LAK predicts that scandium aluminum phosphide (Sc2AlP) (Cmcm, #63) has a density of states within about 0.2 eV of the Fermi energy of 0.347 states/eV per atom.
ωB97X gives Sc2SeS2 (Pm, #6) (remark: doubtful: it includes the strain energy of another functional's geometry) an enthalpy of mixing ΔH_mix from the P21/m end members Sc2Se3 and Sc2S3 of 6.997 meV/atom.
HISS predicts that PbGe4C (I-4m2) (at 3 GPa) has a volume of 20.0 A^3/atom.
PET-OMAD-S (machine-learned potential) predicts that Cu2HgSiSe2Te2 (Fmm2, #42) (remark: without LO-TO splitting) has a highest-frequency Γ mode without LO–TO splitting of 370 cm^-1.
MACE-MPA-0 (machine-learned potential) gives EuY2O4I (P4/mmm) an E_f of -3.03 eV/atom.
PET-MAD-S 1.6 (machine-learned potential) gives ordered RbAl0.75Ga0.25Si0.5Ge0.5 (Imm2, #44) a volume of 30.2 A^3/atom.
DFT (PBEsol) gives lanthanum cobalt gallium boride (LaCo2Ga2B) (P4/mmm, #123) (remark: without LO-TO splitting) a highest-frequency Γ mode without LO–TO splitting of 560 cm^-1.
DFT (PBEsol) gives silver bismuth tungsten oxide (AgBiW2O8) (P-1, #2) an aggregate shear-wave velocity VS of 2.176 km/s and a Debye temperature ΘD from the average sound velocity of 303.8 K.
r2SCAN meta-GGA gives lithium scandium nickel silicide (LiScNiSi) (F-43m, #216) a wavenumber of the lowest-lying optical phonon at the Brillouin zone centre (negative if imaginary) of 211.2 cm^-1.
DFT (PBEsol) predicts that V2FePd5 (I4/mmm) has a wavenumber of the lowest-lying optical phonon at the Brillouin zone centre (negative if imaginary) of 105.4 cm^-1.
MS2 predicts that BaSrAuSb (F-43m) has a hole conductivity effective mass (directional harmonic mean) of 0.218 m0.
MACE-MPA-0 (machine-learned potential) gives LaCoAl5 (P4/mmm) a volume of 18.4 A^3/atom.